| Compound | Symmetry | Functional | Result |
|---|---|---|---|
| CuLa2O12Se4 | P21/c, #14 | r²SCAN | electron density of states mass 19 m_e; effective density of conduction states at 300 K 2e+21 per cm³; distance to the next conduction band of its spin 2.09 eV; hole mass 28 m_e; hole density of states mass 15 m_e; effective density of valence states at 300 K 1.4e+21 per cm³ |
| Ba2AmB6O12 | R-3 | r²SCAN | electron density of states mass 0.34 m_e; effective density of conduction states at 300 K 5e+18 per cm³; distance to the next conduction band of its spin 1.51 eV; distance to the conduction bottom of the other spin 0.18 eV; hole mass 44 m_e; hole density of states mass 20 m_e |